formula, case, functional, remark, charge state stable throughout the band gap of amorphous InGaZnO4 [e]
Sn on Ga's site near the interface of amorphous SiO2 on amorphous InGaZnO4 (model 2), "3.9 Å into the amorphous InGaZnO4 from interface 1, at a site bonded to 4 O", HISS, one site in one model; shallow levels aren't counted, 1
carbon on the oxygen site with added hydrogen near the interface of a-Al2O3 on a-InGaZnO4, "a-InGaZnO4 side of interface 1, d = 6.9 Å", HSE06, one site in one model; shallow levels aren't counted; the passivant doesn't stay bonded at the defect; includes a wider rearrangement of the stack; its depth differs with its charge, 7
tin on the gallium site with added hydrogen near the interface of a-HfO2 on a-InGaZnO4, "a-InGaZnO4 side of interface 1, d = 1.2 Å", HISS, one site in one model; shallow levels aren't counted; includes a wider rearrangement of the stack, 2